First-principles data

Calculations on a tetragonal Al5Ir4Ta(110) slab (space group P4/mmm) (8.3 Å film) with DFT (r2SCAN) yield a mean distance to the nearest neighbour of 2.546 Å, a distance between the film's outermost nuclei of 6.656 Å and a shortest distance between two atoms of 2.491 Å.

With SCAN+rVV10, we obtain for Al substituting for C (site 3 of 4) in AgC4NH3I (space group P-1) (1 in 16) a net spin moment of the cell of 1 μB and a largest spin moment on one atom of 0.308 μB.